First-principles data

Q: What does RPBE//r2SCAN+rVV10 give for the etch step (*O)3SiF + HF(g) + H2O(g) → (*O)2SiF2 + *OH + H2O(g) (HF breaking the Si-O back bond, with H2O as the proton's relay; biaxially strained by -4%) on low-cristobalite SiO2(101) carrying 4.9 single silanol (≡Si–OH) sites per nm² (in-plane cell area of 1.50 nm²) (remark: r2SCAN+rVV10 missed its lab check on barriers)?
A: The activation barrier (from the adsorbed state) is 1.82 eV, the transition-state energy (relative to the separated reactants) is 1.14 eV and the reverse barrier (from the adsorbed products) is 0.53 eV.